Calculated properties

- alpha-cristobalite SiO2 (101) surface carrying 4.9 × 10¹⁴ single silanols/cm², band of the Si-O stretch of O bonded to Hf and Si (mixed with the Hf-O stretch of O bonded to Hf and Si; one mode per cell) at the reacting site after the step O-Hf(OMe)3* + H2O → O-Hf(OH)(OMe)2* + MeOH (earlier: Hf(OMe)4 monomer binds at O-H and loses OMe as MeOH), 1.6 nm² supercell: rev-vdW-DF2 (remark: the product may have lower forms) average bond length for the stretching mode 1.617 Å